Simulation summary

## Mg2Ir2Ga in P4/mbm
r²SCAN results
plasma frequency: 4.13 eV
rms Fermi velocity: 8.27 ×10⁵ m/s
resistivity times mean free path: 26.0 ×10⁻¹⁶ Ω m²
lowest plasma frequency: 2.73 eV
highest plasma frequency: 6.02 eV
resistivity times mean free path along best axis: 12.8 ×10⁻¹⁶ Ω m²